| Compound | Symmetry | System | Functional | Remark | Result | expt. |
|---|---|---|---|---|---|---|
| Hf₂TiSnS₈ | - | two-dimensional (2D) nanosheet, +0.8% biaxial strain in its plane | DFT (PBEsol) | - | electron affinity (EA) 5.79 eV | - |
| VMo₃Te₂S₆ | Pm, monoclinic | - | rVV10 | - | average volume per atom 20.7 Å³/atom | - |
| ScYN₂ | R-3m, rhombohedral | - | PET-OMat-S (machine-learned potential) | without LO-TO splitting | maximum zone-center phonon frequency (no LO-TO splitting) 587 cm-1 | - |
| WCrS₂Se₂ | P3m1, trigonal | -3% biaxial strain in the (0001) plane | PBE+D3(BJ) | - | unit-cell parameter a 3.066 Å; unit-cell edge length c 12.45 Å; ρ 7.504 g/cm³; mean nearest-neighbour distance 2.374 Å; minimum first-shell distance around Cr 2.279 Å; longest Cr bond length in the first coordination shell 2.402 Å | - |
| B2 nickel monoaluminide | Pm-3m, cubic | - | DFT (PBE) | - | elastic constant C44 117.7 GPa; Poisson's ratio (Hill) 0.307; speed of sound (longitudinal, polycrystalline) 6.598 km s⁻¹; polycrystalline transverse sound velocity 3.479 km s⁻¹; Debye temperature (elastic) 504.0 K | C44 = 112 GPa (B2, single crystal, 298 K), Poisson's ratio = 0.313 (298 K) |
| Al₂NP | R3m, rhombohedral | +1% uniaxial strain along [11-20], other dimensions held | PBE+D3 | - | lowest Γ-point phonon frequency excluding acoustic modes (imaginary reported as negative) 154.7 cm-1 | - |
| TiMoN₂ | P-6, hexagonal | -1% uniaxial strain along [11-20] | DFT (r2SCAN) | - | average transverse strain 0.279 % | - |
| Pb₃HfSn₂O₉ | Cmmm, orthorhombic | - | SCAN | doubtful | CBM effective mass 0.32 m0 | - |
| Ag | Fm-3m | +2% uniaxial strain along [001], other dimensions held | DFT (PBE) | - | mean nearest-neighbour distance 2.931 Å; minimum first-shell distance around Ag 2.931 Å; longest Ag bond length in the first coordination shell 2.960 Å | - |
| InGaO₂ | - | two-dimensional (2D) nanosheet | DFT (PBEsol) | - | mean nearest-neighbour distance 2.025 Å; vertical distance between the top and bottom atoms 4.216 Å; unit-cell parameter a 3.225 Å; mean bond length between the O site and its 3 nearest neighbours 2.025 Å | - |
| KNiPS₄ | P4₂/mnm, tetragonal | +1% biaxial strain in the (001) plane | DFT (PBE) | doubtful | m_h* (harmonic average over directions) 4.544 m0 | - |
| FeIr3PtNi3 | P-4m2 | - | BLYP | doubtful | average volume per atom 13.7 Å³/atom | - |
| WNbO₄ | Cmmm, orthorhombic | -1.5% uniaxial strain along [010], other dimensions held | SCAN | - | electronic density of states near the Fermi level (within about 0.2 eV) 0.457 states/eV per atom | - |
| Pb₄Al₂TaNbO₁₂ | I4/mmm, tetragonal | - | HSE06@PBE | - | calculated band-gap energy 2.74 eV | - |
| Na3SbS4 | I-43m | +1% uniaxial strain along [111] | HSE06@PBE | - | calculated band-gap energy 2.98 eV | - |
| Y2HfTiO7 | Cm | - | hybrid DFT (HSE06) | - | calculated band-gap energy 5.96 eV | - |